Calculated properties

Q: What does WC give for Al<sub>8</sub>CoY<sub>2</sub> (space group #123) (at 10 GPa)?
A: The electronic DOS in a window of about ±0.4 eV centered on the Fermi energy is 0.298 states/eV per atom.